Calculated properties

[r2SCAN+rVV10] one C atom on defective freestanding ML 1H-WSe2 (single Se vacancy in the top plane), activated complex for permeation (remark: bonds of the sheet break open; within the noise): harmonic wavenumber of the guest with the sheet held still (3rd highest mode, negative if imaginary) = -97 cm-1